Compound  Space group  Method  Remark  Formation energy [eV/atom]  experimental value
Rb4AuCl3  Pm-3m  r²SCAN  -  -1.71  -
BaSrGaGe  Amm2  r2SCAN+D3(BJ)-ATM+SOC  -  -0.63  -
BaP3  P21/c  r²SCAN  -  -0.83  -
Nb4MoAl  P4/mmm  HSE  -  -0.15  -
Y2CoSn3  Cm  LDA  doubtful: it includes the strain energy of another functional's geometry  -0.59  -
Y2SnS  R-3m  GGA-PBEsol  -  -1.43  -
MgYCuGa  F-43m  HSE  -  -0.41  -
Cd2Hg2ZnS5  Cm  GGA-PBEsol  -  -0.49  -
LiScNiSi  F-43m  WC  -  -0.68  -
KBi2NbO6  C2/m  r²SCAN  -  -1.98  -
Mg2SiO4  P-3m1  LDA  doubtful: it includes the strain energy of another functional's geometry  -3.18  Mg2SiO4 (Pnma): formation enthalpy -2174 kJ/mol (298 K)
Zr2CrN  R-3m  LDA  doubtful: it includes the strain energy of another functional's geometry  -0.58  -
LaMg6In2  P4/mmm  PET-OMat-S (machine-learned potential)  -  -0.17  -
FeGeN2  P63/mmc  GGA-PBEsol  -  0.16  -
KGaGeSeS3  P1  GGA-PBEsol  -  -0.70  -
B6AlP5As2  R3m  r²SCAN  -  -0.26  -